First-principles data

formula  symmetry  case  functional  remark  result
ruthenium monosilicide (RuSi)  Pm-3m, cubic  germanium diffusion via vacancies, at a Ru lattice site with a paired Ru vacancy, rich limits bounded by the pure elements or by spontaneously forming vacancies, no competing compounds included  r2SCAN meta-GGA  this method missed its lab check; may not be converged with the cell's size; an upper bound; diffusion in real samples may be far faster  diffusion activation energy at the equilibrium vacancy concentration under Ru-rich conditions 3.62 eV; diffusion activation energy at the equilibrium vacancy concentration under Si-rich conditions 3.35 eV
the gas-phase dissociation SiEt(NMe2)3⁺ → SiEt(NMe2)2 + NMe2⁺ (rearranged)  -  -  ωB97M-V//ωB97X-D3(BJ)  not checked against measurements  0 K dissociation energy 2.76 eV
the third intermediate in the aqueous cleavage of the Si-O bond of SiF3-OGa(OH)2(H2O) (a cluster model of a silicate of Ga) by H3PO4  -  3 further explicit waters, etchant at 1 mol/L, associative path; at this point: adduct  ωB97M-V/SMD//B3LYP-D4  -  Si(central)–O(leaving) Wiberg index 0.47; intrinsic atomic orbital (IAO) charge on the Si center 1.96 e; IAO charge on the leaving O -0.81 e
gas-phase protolysis Mo((CH3)3CN)2(N(CH3)2)2 + H2O2 → Mo((CH3)3CN)2(N(CH3)2)(OOH) + HN(CH3)2  -  -  r2SCAN-D4//ωB97X-D3(BJ)  the same calculation in ωB97M-V missed its lab check on transition metals' reaction enthalpies  298 K reaction enthalpy -44.7 kJ mol⁻¹